H-terminated Si(100)-(2×1) with one H per dimer atom, reaction Si-H* + MoO2Cl2 → Si-Cl* + MoHO2Cl (ligand's swap with surface hydrogen), 1.18 nm² supercell | transition-state theory on rev-vdW-DF2//r2SCAN+rVV10 (remark: not checked against measurements) | base-10 logarithm of the per-site rate (s⁻¹, per free site) of barrier crossing from the gas at 1 Torr and 100 °C -7.6 | base-10 logarithm of the per-site rate (s⁻¹, per free site) of barrier crossing from the gas at 1 Torr and 200 °C -5.9 | base-10 logarithm of the per-site rate (s⁻¹, per free site) of barrier crossing from the gas at 1 Torr and 300 °C -4.8 | base-10 logarithm of the per-site rate (s⁻¹, per free site) of barrier crossing from the gas at 1 Torr and 400 °C -3.9 | log10(k/s⁻¹) from the adsorbed state at 100 °C -0.2 | log10(k/s⁻¹) from the adsorbed state at 200 °C 2.4
low-cristobalite SiO2(101) with 4.9 single silanol groups per square nanometre, reaction O-Ru(C5H5)* + H2 → O-RuH* + CpH (co-reactant's ligand exchange; following O-H* + RuCp2 → O-Ru(C5H5)* + CpH; the grafted Ru is bonded to one O and one OH of the surface), 1.63 nm² supercell | transition-state theory on RPBE//r2SCAN+rVV10 (remark: r2SCAN+rVV10 missed its lab check on barriers; a spin crossing wasn't calculated; the products lie above the transition state) | base-10 logarithm of the per-site rate (s⁻¹, per free site) of barrier crossing from the gas at 1 Torr and 100 °C -14.3 | base-10 logarithm of the per-site rate (s⁻¹, per free site) of barrier crossing from the gas at 1 Torr and 200 °C -10.6 | base-10 logarithm of the per-site rate (s⁻¹, per free site) of barrier crossing from the gas at 1 Torr and 300 °C -8.2 | base-10 logarithm of the per-site rate (s⁻¹, per free site) of barrier crossing from the gas at 1 Torr and 400 °C -6.5